{"compound": "monoclinic GaTaO4(111) slab", "space_group": "C2/m, monoclinic", "system": "top layer O, then TaO and Ga", "method": "r2SCAN meta-GGA", "computed electronic band gap of the surface [eV]": 4.27}
{"compound": "WMo3S8", "space_group": "P-6m2", "system": "(0001) surface, ending in S over Mo, S, S and W, from the bulk band edges", "method": "r²SCAN+rVV10", "CBM depth below vacuum [eV]": 4.43}
{"compound": "hexagonal CaCuSb", "space_group": "P6_3/mmc, hexagonal", "system": "V_Ca defect, growth conditions most conducive to defect formation", "method": "r²SCAN with HSE06 band edges", "formation energy with the Fermi level at midgap [eV]": 0.02}
{"compound": "monoclinic LaEr3S6(100) slab", "space_group": "P2_1/m, monoclinic", "system": "top layer S, then Er, S and S, from the bulk band edges", "method": "HSE06 hybrid DFT", "remark": "4f levels left out", "CBM depth below vacuum [eV]": 3.92}
{"compound": "Ba2TiOF6", "space_group": "Cc", "method": "r2SCAN meta-GGA", "hull distance [meV/atom]": 7, "cohesion energy [eV per atom]": 5.67, "ρ_calc [g/cm3]": 4.89}
{"compound": "B2 HoCd(100) slab", "system": "top layer Cd, then Ho", "method": "r2SCAN meta-GGA", "WF [eV]": 4.03}
{"compound": "cubic CaSc2O4", "space_group": "Fd-3m, cubic", "system": "Co_Sc defect", "method": "r²SCAN with HSE06 band edges", "remark": "further charges may be stable", "PL FWHM (300 K, electron capture, initial charge +1) [eV]": 0.59}
{"compound": "orthorhombic CuMgVO4", "space_group": "Cmcm, orthorhombic", "system": "H_i defect", "method": "r²SCAN with HSE06 band edges", "number of unpaired electrons in the +1 charge state": 0.00, "number of unpaired electrons in the 0 charge state": 1}